- HgCd4SeTe4 [P1]: DFT (LDA) (remark: doubtful: it includes the strain energy of another functional's geometry) energy of mixing from Cd5SeTe4 and Hg5SeTe4 in the I-4 structure 3.217 meV/atom
- Hg4CdSeTe4 [P1]: SCAN (remark: doubtful: it includes the strain energy of another functional's geometry) energy of mixing from Cd5SeTe4 and Hg5SeTe4 in the I-4 structure 1.643 meV/atom
- Hg3Cd2SeTe4 [C2]: DFT-HSE06 (remark: doubtful: it includes the strain energy of another functional's geometry) energy of mixing from Cd5SeTe4 and Hg5SeTe4 in the I-4 structure 0.823 meV/atom